Task: estimate the r²SCAN+rVV10 result for Ag13Ga5 in Pm.
Answer: crystal density 9.77 g cm⁻³, decomposition energy ΔE_d (compound minus competing phases) 1 meV atom⁻¹, E_coh 3.15 eV/atom and total DOS at the Fermi energy 0.23 per eV per atom

Task: estimate the r2SCAN result for potassium calcium triiodide(130) in Cmcm.
Answer: E_vac − E_VBM 5.92 eV

Task: estimate the r²SCAN+D4 result for Bi4Se3S3(001) in Pmc21.
Answer: surface energy per unit area 0.25 J m-2

Task: estimate the r²SCAN+rVV10 result for HfTa2C3(105) in Immm.
Answer: surface energy per unit area 2.62 J m-2

Task: estimate the r2SCAN result for SrV2O5 in Pmmn.
Answer: net magnetization 0.00 μ_B/atom

Q: What does HSE06, as a correction to r²SCAN+rVV10 give for CdIn4Sb4Se(11-20) in R3m?
A: The ionization energy I from DFT-HSE06 is 4.75 eV and the depth of the HSE06 conduction band edge below the vacuum level at the most stable surface is 4.27 eV.

Q: What does LDA give for YTaGe in P4/nmm?
A: The cell volume per atom is 20.0 A^3/atom.

Q: What does r2SCAN give for the (0001) surface of hexagonal La2O3 in P-3m1?
A: The surface energy per unit area is 0.80 J m-2.

Task: estimate the BEEF-vdW, on RPBE's structures result for TaRuB(001) in Pmma (slab: large).
Answer: BEEF-vdW adsorption energy of CO -1.84 eV

Task: estimate the r2SCAN result for MnCoAl5 in P4/mmm.
Answer: current spin polarization P (majority minus minority) 32 %, ħω_p (minimum over directions) 4.96 eV, largest principal plasma frequency 5.21 eV, bulk resistivity times mean free path, ρ_0λ 14.2 10⁻¹⁶ Ω m², resistivity times electron mean free path along the axis where the product is smallest 13.4 10⁻¹⁶ Ω m² and ρλ along the worst axis 16.1 10⁻¹⁶ Ω m²

Q: What does r2SCAN give for MnGa2 in P4/mmm?
A: The E_form is -0.16 eV/atom.

Q: What does r²SCAN+rVV10 give for LaCuCdAs2 in P3m1?
A: The bulk modulus is 64 GPa.

Task: estimate the PBEsol result for LiTaTeO6 in R3.
Answer: cell volume per atom 11.4 A^3/atom

Q: What does HSE06 give for Nd3CuSnS7 in P63?
A: The E_form is -1.64 eV/atom.

Q: What does r2SCAN give for LiNb3Cl8 in Cmce?
A: The E_form is -1.63 eV/atom.

Task: estimate the r2SCAN result for HfNiRh2 in P4/mmm.
Answer: E_form -0.69 eV/atom

Q: What does r2SCAN give for Lu2ZrO5(10-1) in C2/c?
A: The surface energy per unit area is 1.28 J m-2.

Q: What does r²SCAN+rVV10 give for Sr4SeS3(31-1) in C2/m?
A: The E_vac − E_VBM is 4.76 eV.

Task: estimate the r2SCAN result for Sc4S3 in Cmmm.
Answer: elongation of the equilibrium morphology 1.08, Wulff shape flatness 1.006, Wulff area fraction of the main facet family 68 %, weighted surface energy of the Wulff shape 0.74 J m-2, energy of formation for a particle 5 nanometres in size -1.679 eV/atom and sphericity of the Wulff shape 0.81

Q: What does revTPSS give for Zr3Cu4Ge6 in I4/mmm?
A: The calculated energy gap is 0.00 eV.

Q: What does r2SCAN give for Ti3Mo3B4(122) in Amm2?
A: The surface energy per unit area is 3.01 J m-2.

Task: estimate the r2SCAN result for Hf5C4N in Immm.
Answer: cell volume per atom 12.3 A^3/atom

Q: What does HSE06 give for cubic double perovskite lead lutetium tantalate?
A: The calculated smallest direct gap is 3.48 eV, the calculated band-gap energy (incl. SOC) is 3.10 eV, the crystal density is 10.08 g cm⁻³ and the decomposition energy ΔE_d (compound minus competing phases) is 92 meV atom⁻¹.

Task: estimate the r2SCAN result for LaPt2Si2(201) in P4/nmm.
Answer: surface energy per unit area 1.35 J m-2